We ran HSE06 on Ag2Ga4As2Se3S in C2 (remark: doubtful: it includes the strain energy of another functional's geometry) and found that its energy relative to the composition-weighted average of AgGa2AsSe2 and AgGa2AsS2 in their I-4m2 forms is 0.059 meV per atom.